Calculated properties

At the DFT-r2SCAN level, Ga3 In1 N4 (P3m1) shows a lattice parameter a of 3.273 Å and a c-axis lattice parameter of 10.73 Å.
At the vdW-DF-cx level, a freestanding sheet of Pt1 S2 Se2 Sn1 (Pm) (number of layers: 2) (remark: doubtful) shows an IP of 6.0 eV.